Computed values

CuCoGe (P-62m, hexagonal)
functional: DFT (PBEsol)
C33: 157.3 GPa
C44: 83.19 GPa
ν (Hill average): 0.376
longitudinal sound velocity v_l (polycrystalline): 5.063 km/s
polycrystalline shear wave velocity: 2.259 km/s
Debye temperature from elastic constants: 330.1 K

Sr5Cd (P4/mmm, tetragonal)
functional: DFT (PBEsol)
C33: 17.46 GPa
C44: 12.13 GPa
ν (Hill average): 0.276
longitudinal sound velocity v_l (polycrystalline): 2.780 km/s
polycrystalline shear wave velocity: 1.547 km/s
Debye temperature from elastic constants: 144.3 K

Zr2MoGe2 (P4/mbm, tetragonal), same cell size and shape as Ti2MoGe2
functional: DFT (PBEsol)
C33: 391.2 GPa
C44: 197.7 GPa
ν (Hill average): 0.279
longitudinal sound velocity v_l (polycrystalline): 7.169 km/s
polycrystalline shear wave velocity: 3.969 km/s
Debye temperature from elastic constants: 530.9 K

CdSbAs (P3m1, trigonal)
functional: DFT-LDA
C33: 93.41 GPa
C44: 47.70 GPa
ν (Hill average): 0.313
longitudinal sound velocity v_l (polycrystalline): 3.897 km/s
polycrystalline shear wave velocity: 2.034 km/s
Debye temperature from elastic constants: 237.3 K

V4Fe2NiPtSn4 (I-4, tetragonal), same cell size and shape as Nb4Fe2NiPtSn4
functional: r2SCAN meta-GGA
C33: 188.9 GPa
C44: 29.93 GPa
ν (Hill average): 0.360
longitudinal sound velocity v_l (polycrystalline): 4.379 km/s
polycrystalline shear wave velocity: 2.045 km/s
Debye temperature from elastic constants: 260.3 K

SiGeO4 (I-4)
functional: vdW-DF2
C33: 66.41 GPa
C44: 25.38 GPa
ν (Hill average): 0.198
longitudinal sound velocity v_l (polycrystalline): 4.612 km/s
polycrystalline shear wave velocity: 2.829 km/s
Debye temperature from elastic constants: 369.9 K

CaNi2Al (P4/mmm)
functional: DFT (PBEsol)
C33: 147.1 GPa
C44: 45.24 GPa
ν (Hill average): 0.325

Sc2Pd3ZnSi4 (P-4m2, tetragonal)
functional: DFT (PBEsol)
C33: 232.4 GPa
C44: 55.87 GPa
ν (Hill average): 0.334
longitudinal sound velocity v_l (polycrystalline): 5.806 km/s
polycrystalline shear wave velocity: 2.901 km/s
Debye temperature from elastic constants: 387.0 K

Ca4MgIn3 (R-3m)
functional: DFT (PBEsol)
C33: 88.50 GPa
C44: 19.19 GPa
ν (Hill average): 0.241
longitudinal sound velocity v_l (polycrystalline): 4.070 km/s
polycrystalline shear wave velocity: 2.378 km/s
Debye temperature from elastic constants: 259.4 K

Sb2Se2S (R3m, rhombohedral)
functional: rev-vdW-DF2
C33: 41.41 GPa
C44: 25.95 GPa
ν (Hill average): 0.239

BaLuTe2F (P4/mmm, tetragonal)
functional: WC
C33: 139.8 GPa
C44: 19.43 GPa
ν (Hill average): 0.257
longitudinal sound velocity v_l (polycrystalline): 3.821 km/s
polycrystalline shear wave velocity: 2.185 km/s
Debye temperature from elastic constants: 233.2 K

ordered In0.8Al0.2P0.6As0.4 (I-4m2, tetragonal), same cell size and shape as In4AlP3Sb2
functional: r2SCAN meta-GGA
C33: 72.93 GPa
C44: 41.09 GPa
ν (Hill average): 0.191
longitudinal sound velocity v_l (polycrystalline): 4.483 km/s
polycrystalline shear wave velocity: 2.770 km/s
Debye temperature from elastic constants: 298.8 K

K2CdH4 (I4/mmm, tetragonal), same cell size and shape as K2MgH4
functional: DFT (PBEsol)
C33: 50.19 GPa
C44: 13.57 GPa
ν (Hill average): 0.265
longitudinal sound velocity v_l (polycrystalline): 4.271 km/s
polycrystalline shear wave velocity: 2.415 km/s
Debye temperature from elastic constants: 322.4 K

YAg2Si2 (I4/mmm, tetragonal)
functional: DFT (PBEsol)
C33: 191.8 GPa
C44: 72.01 GPa
ν (Hill average): 0.281
longitudinal sound velocity v_l (polycrystalline): 5.319 km/s
polycrystalline shear wave velocity: 2.935 km/s
Debye temperature from elastic constants: 372.6 K

HfZn3Ga3 (R-3m)
functional: HSE06 hybrid DFT
C33: 151.3 GPa
C44: 37.13 GPa
ν (Hill average): 0.246
longitudinal sound velocity v_l (polycrystalline): 4.409 km/s
polycrystalline shear wave velocity: 2.558 km/s
Debye temperature from elastic constants: 321.1 K

Ca2Ir4ZnSi3 (P-4m2, tetragonal), same cell size and shape as Ca2Ir4ZnGe3
functional: DFT (PBEsol)
C33: 180.6 GPa
C44: 46.00 GPa
ν (Hill average): 0.319
longitudinal sound velocity v_l (polycrystalline): 4.520 km/s
polycrystalline shear wave velocity: 2.332 km/s
Debye temperature from elastic constants: 298.8 K